Computed values

HSE12s gives Sc2IrNi2Pt [C2/c] (remark: doubtful: it includes the strain energy of another functional's geometry) a ΔE vs. C2/m order of 19.82 meV/atom. B1WC gives PbSnTe2 [P2/m] (remark: doubtful: it includes the strain energy of another functional's geometry) a ΔE vs. C2/m order of 3.847 meV/atom. r2SCAN-L predicts that FePt3Ni2 [P1] (P1 order) (remark: doubtful: it includes the strain energy of another functional's geometry) has a ΔE vs. C2/m order of -12.40 meV/atom. MACE-MPA-0 (machine-learned potential) predicts that WSeTe [P1] (remark: doubtful: it includes the strain energy of another functional's geometry) has a ΔE vs. C2/m order of 27.01 meV/atom. DFT (LDA) gives TaNb2MoC4 [P-1] (P-1 order) (remark: doubtful: it includes the strain energy of another functional's geometry) a ΔE vs. C2/m order of -2.934 meV/atom. optB88-vdW predicts that PtNb2S6 [P-1] (Cm order) (remark: doubtful: it includes the strain energy of another functional's geometry) has a ΔE vs. C2/m order of 0.030 meV/atom.